When the dissociation of adsorbed RhCl(PF3)2 into adsorbed Rh(PF3)2 and Cl on Cl-precovered Rh(211) (5.6 Cl atoms per nm²) (1.78 nm² cell) is calculated with harmonic transition-state theory on r2SCAN+rVV10//rev-vdW-DF2 (remark: the same calculation in rev-vdW-DF2 missed its lab check on clean surfaces' barriers; the saddle has no imaginary mode on a rigid slab; the slab's lower magnetic state isn't used; may be too fast, as any rise to the separated fragments isn't counted), the log10 γ (reaction probability per gas-phase collision with the surface, no blocking by the layer, 300 °C) is 0.0.
We ran harmonic transition-state theory on RPBE//rev-vdW-DF2 on (CH3)2NNH2* → CH3N(CH2)NH2* + H* on Mo(110) precovered with 5.3 Br/nm² (1.12 nm² cell) (remark: any barrier to entering the layer is left out; may be too fast, as any rise to the separated fragments isn't counted) and found that its log10 γ (reaction probability per gas-phase collision with the surface, no blocking by the layer, 300 °C) is -13.9.
When the splitting of surface-bound HI into hydrogen and iodine adatoms on the (0001) face of ruthenium precovered with 11.8 oxygen atoms per square nanometer (1.02 nm² cell) is calculated with harmonic transition-state theory on rev-vdW-DF2 (remark: this method missed its lab check on clean surfaces' barriers; any barrier to entering the layer is left out; the saddle is mainly another motion than the bond's breaking), the log10 γ (reaction probability per gas-phase collision with the surface, no blocking by the layer, 300 °C) is 0.0.
When SiH2I2* → SiH2I* + I* on Si-terminated C54-TiSi2(111) with preadsorbed CH3 at 10.3 nm⁻² (1.36 nm² cell) is calculated with harmonic transition-state theory on optB88-vdW//rev-vdW-DF2 (remark: the same calculation in rev-vdW-DF2 missed its lab check on clean surfaces' barriers; the layer has a lower arrangement that the search missed; the surface itself rearranges; counts from the reactant's rearranged layer; may include a further rebuilding of the surface; the barrier may be too low, as DFT didn't follow the whole path), the log10 γ (reaction probability per gas-phase collision with the surface, no blocking by the layer, 300 °C) is -13.2.
When the elementary step Ir(acac)3* → Ir(acac)2* + acac* on Ir(111) with 3.1 C2H5 nm⁻² preadsorbed (1.61 nm² cell, acac: acetylacetonate) is calculated with harmonic transition-state theory on RPBE//rev-vdW-DF2 (remark: any barrier to entering the layer is left out; DFT didn't follow the whole path; may be too fast, as any rise to the separated fragments isn't counted), the log10 γ (reaction probability per gas-phase collision with the surface, no blocking by the layer, 300 °C) is -55.4.
When the reaction AlH2(Me-amd)* → AlH2* + Me-amd* on Al/Rh-terminated RhAl(110) (Me-amd: N,N'-dimethylacetamidinate) is calculated with harmonic transition-state theory on RPBE//rev-vdW-DF2 (remark: only an estimate, as no saddle converged; further bonds break past the saddle), the log10 of the reactive sticking probability at 300 °C is -1.6.